Computed values

Formula  Symmetry  Case  Method  Remark  Result
monoclinic Ti2TaV3C4  C2, monoclinic  -  HSE06  -  ΔEf -0.78 eV/atom
TaInF6  Fm-3m  -  HSE06  -  average volume per atom 26.7 Å³/atom
monoclinic ordered Ge0.25Sn0.75O2  C2/m, monoclinic  -  PET-OMAD-S (machine-learned potential)  -  Voigt–Reuss–Hill shear modulus 99.21 GPa; Young's modulus E in the Hill approximation 253.9 GPa; polycrystalline Poisson's ratio ν (Hill average) 0.280; longitudinal sound velocity vl (polycrystalline) 6.944 km/s; polycrystalline shear wave velocity 3.839 km/s; Debye temperature derived from elastic moduli 565.1 K
Ca2PdAgP2  P-6m2  on the lattice of Ca2PdCuP2  r2SCAN  doubtful  300 K lattice-scattering resistivity along c 6756 μΩ cm